Computed values

[r²SCAN] Ag3HfRh8 (P3m1, #156): average DOS within approximately ±0.4 eV of the Fermi level = 0.930 states/eV per atom
[HSE] Ti2NbCo6Ni3 (R3m), +1% biaxial strain in the (11-20) plane (remark: doubtful: the average over energy may be far from the value at the Fermi level itself, and can even change the other way): average DOS within approximately ±0.4 eV of the Fermi level = 0.483 states/eV per atom
[vdW-DF-cx] Ti4S6SeTe (P3m1, #156): average DOS within approximately ±0.4 eV of the Fermi level = 0.371 states/eV per atom
[optPBE-vdW] C3Te2 (Cmce), at 4 GPa: average DOS within approximately ±0.4 eV of the Fermi level = 0.434 states/eV per atom
[GGA-PBEsol] TiRh4Zn2Ge (I4mm, #107): average DOS within approximately ±0.4 eV of the Fermi level = 0.337 states/eV per atom, arithmetic mean of the Voigt and Reuss shear moduli = 75.66 GPa, Young's modulus (Voigt–Reuss–Hill average) = 203.2 GPa, highest Γ-point phonon frequency of the simulation cell = 291.6 cm-1, E − E(P4/mmm order, 100% unlike pairs) = -5.006 meV/atom, Hill-averaged Poisson ratio = 0.343
[GFN1-xTB (tight binding)] SnC8Si3 (P3m1): average DOS within approximately ±0.4 eV of the Fermi level = 0.117 states/eV per atom
[r²SCAN] Sc6Bi2SbTe3 (C2/m, #12), ε_biax = -1.5% in the (001) plane: average DOS within approximately ±0.4 eV of the Fermi level = 0.554 states/eV per atom, E_strained − E_unstrained = 3.697 meV/atom, average in-plane stress (tensile positive) = -1.518 GPa
[HSE] Hf5S3Se6Te (P3m1): average DOS within approximately ±0.4 eV of the Fermi level = 0.121 states/eV per atom
[HSE] Ge9Si2C (P3m1): average DOS within approximately ±0.4 eV of the Fermi level = 0.052 states/eV per atom
[GGA-PBEsol] V3Te2Se2 (C2/m), no spin: average DOS within approximately ±0.4 eV of the Fermi level = 0.817 states/eV per atom, energy relative to the solution obtained from ferromagnetic initial spins = 42.30 meV per V atom
[OFR2] NbPt (Pnma, #62): average DOS within approximately ±0.4 eV of the Fermi level = 0.714 states/eV per atom
[GGA-PBEsol] Ta11Cr (Cmmm, #65), ε_biax = +0.8% in the (100) plane: average DOS within approximately ±0.4 eV of the Fermi level = 1.251 states/eV per atom, E_strained − E_unstrained = 1.837 meV/atom, average in-plane stress (tensile positive) = 2.247 GPa
[optB88-vdW] Hf2NbSnS8 (P2/m), +2% uniaxial strain along [001]: average DOS within approximately ±0.4 eV of the Fermi level = 0.280 states/eV per atom
[r²SCAN] TiTa2RhAl8 (Pmm2, #25): average DOS within approximately ±0.4 eV of the Fermi level = 0.438 states/eV per atom
[GGA-PBEsol] zeta-FeZn13, ε_biax = +2.4% in the (001) plane: average DOS within approximately ±0.4 eV of the Fermi level = 0.286 states/eV per atom, average in-plane stress (tensile positive) = 3.968 GPa
[vdW-DF-cx] Nb10Si6C (P-31m, #162): average DOS within approximately ±0.4 eV of the Fermi level = 0.482 states/eV per atom